{"formula": "clean (111) surface of copper", "case": "inhibitor layer of 1,2,4-triazole (bound by triazole → C2H2N3* + ½ H2), cell footprint 1.48 nm²", "xc": "RPBE//r²SCAN+rVV10", "remark": "r2SCAN+rVV10 missed its lab check on layers' densities and losses", "differential reaction energy per molecule between coverages of 4 and 4.7 nm⁻² [eV]": 0.51, "differential reaction energy per molecule between coverages of 4.7 and 5.4 nm⁻² [eV]": 1.81, "differential reaction energy per molecule between coverages of 5.4 and 6.1 nm⁻² [eV]": 2.52}
{"formula": "amorphous SiO2 with 4.1 OH/nm²", "case": "inhibitor layer of CF3C2H4SH (bound by CF3C2H4SH + OH* → C3H4SF3* + H2O), cell footprint 1.45 nm²", "xc": "optB88-vdW//r²SCAN+rVV10", "remark": "r2SCAN+rVV10 missed its lab check on layers' densities and losses; one patch of a glass that a learned potential made; the full layer is unfavourable at 200 °C and 100 Pa; the slab has a lower form; this layer may not form", "differential reaction energy per molecule between coverages of 2.8 and 3.4 nm⁻² [eV]": 0.47, "differential reaction energy per molecule between coverages of 3.4 and 4.1 nm⁻² [eV]": 0.92}
{"formula": "bare TiN(100)", "case": "inhibitor layer of 1,2,4-triazole (bound by triazole → C2H2N3* + ½ H2), 1.78 nm² cell", "xc": "RPBE//r²SCAN+rVV10", "remark": "r2SCAN+rVV10 missed its lab check on layers' densities and losses", "differential reaction energy per molecule between coverages of 0 and 0.6 nm⁻² [eV]": -1.08, "differential reaction energy per molecule between coverages of 0.6 and 1.1 nm⁻² [eV]": -1.04, "differential reaction energy per molecule between coverages of 1.1 and 1.7 nm⁻² [eV]": -0.70, "differential reaction energy per molecule between coverages of 1.7 and 2.2 nm⁻² [eV]": -1.09, "differential reaction energy per molecule between coverages of 2.2 and 3.4 nm⁻² [eV]": -0.74, "differential reaction energy per molecule between coverages of 3.4 and 3.9 nm⁻² [eV]": -0.69}
{"formula": "clean (110) surface of tungsten", "case": "inhibitor layer of dichlorodimethylsilane (bound by SiMe2Cl2 → SiC2H6* + 2 Cl*), cell footprint 1.48 nm²", "xc": "RPBE//r²SCAN+rVV10", "remark": "r2SCAN+rVV10 missed its lab check on layers' densities and losses; its electronic state is in doubt", "differential reaction energy per molecule between coverages of 0 and 0.7 nm⁻² [eV]": -1.52, "differential reaction energy per molecule between coverages of 0.7 and 1.3 nm⁻² [eV]": -1.44, "differential reaction energy per molecule between coverages of 1.3 and 2 nm⁻² [eV]": -0.76, "differential reaction energy per molecule between coverages of 2 and 2.7 nm⁻² [eV]": 2.28}